With DFT-PBEsol, we obtain for YCoIn<sub>5</sub> (P4/mmm, no. 123) (under uniaxial strain of +2.4% in the [001] direction, other dimensions fixed) an electronic density of states near the Fermi level (within about 0.2 eV) of 0.367 states/eV per atom, a ΔE vs. the undeformed cell of 4.997 meV per atom and a uniaxial stress σ (positive in tension) of 3.028 GPa.